transition-state theory on optB88-vdW//r²SCAN+rVV10 predicts that bis(ethylcyclopentadienyl)ruthenium adsorbed on a full inhibitor layer of octylphosphonic acid (bound by OctPO3H2 + OH* → PC8H18O3* + H2O; 0.7 per nm²) on model SiOCH: methylated a-SiO<sub>2</sub>, 2.8 Si-CH<sub>3</sub> nm⁻², 1.4 OH nm⁻² (1.45 nm² periodic slab, gas held at 10 Pa) (remark: not checked against measurements; one patch of a glass that a learned potential made; the slab may have a lower form; with estimated vibrations) has a log10 of the equilibrium fractional coverage by the intact molecule, ignoring reactions (250 °C) of -3.7.